Computed values

NiLaGe₂Si [I4mm] by DFT-LDA → formation energy from the elements -0.71 eV/atom
Al₂Ga₄La₃Sr [Pmmn] by r2SCAN meta-GGA → volume per atom 26.6 A^3/atom
Si: the Si(001) surface with 1 Ge, 1 P and 3 H added, structure e02e2a by r2SCAN meta-GGA → E_rel (start = 0) -0.60 eV
Pb₃Sb₄O₁₃ [R3m] by r2SCAN meta-GGA → calculated bandgap energy 1.48 eV
Y₂LiO₂N [P-3m1] by r2SCAN meta-GGA → D_calc 4.89 g/cm3, energy above the lowest-energy combination of other phases 76 meV/atom, atomisation energy per atom 6.07 eV/atom
InNiY₂ [Cmcm] by r2SCAN meta-GGA → volume per atom 23.6 A^3/atom
heterogenite-3R (cobalt oxyhydroxide), (0001) slab, ISPIN = 1 by r2SCAN+rVV10 → valence band maximum below the vacuum level 4.20 eV
Sn center in Al₃₄Ga₁₄N₄₈ by VASP (PBEsol, Makov-Payne) → (+/−) transition level depth 0.0691 eV, correlation energy U of the defect center -0.0403 eV, photoionisation energy 1.27 eV
Ni₄CsH₂Se₂(010) slab [Cmmm], alternate slab termination, spin-restricted by DFT (PBE) → surface energy σ 0.53 J m-2
PdPt3Ga2Al2 [P21] by r2SCAN meta-GGA → formation energy from the elements -0.89 eV/atom
Na3Mg2SbO6 [C2/m] by r2SCAN+rVV10 → D_calc 4.27 g/cm3, energy above the lowest-energy combination of other phases -40 meV/atom, atomisation energy per atom 4.54 eV/atom
STF-type SiO2 at 360 K and 8 bar, 5% Cl2 in N2, emptied to 0.02 bar by our DFT code (PBE-D4) → working capacity 0.983 mmol/g